{"formula": "ordered Zr0.5Ti0.5MoC2(010) slab", "sg": "C2/m, monoclinic", "case": "6.2 Å thick", "xc": "LDA", "work function φ [eV]": 4.13}